DFT results

According to HSE06 + spin-orbit coupling, electrons in Zn2AlAsO6 [C2/c] has a Seebeck coefficient S at room temperature and doping concentration 1e+18 cm⁻³ of -351 μV/K, a Seebeck coefficient S at room temperature and doping concentration 1e+19 cm⁻³ of -166 μV/K and a Seebeck coefficient S at room temperature and doping concentration 1e+20 cm⁻³ of -47 μV/K.